Computed values

| compound | space group | functional | theoretical excess of the least direct gap over the band gap in GLLB-SC [eV] |
|---|---|---|---|
| rubidium thallium chromium oxide (RbTl₃Cr₂O₈) | P2₁/m, no. 11 | GLLB-SC | 0.16 |